When the Sr2Ca2SbAsO(100) surface [I4mm, tetragonal] (terminated by Sr2Ca2SbAsO over Sr2Ca2SbAsO) is calculated with r²SCAN+rVV10, the surface energy γ is 1.12 J m-2.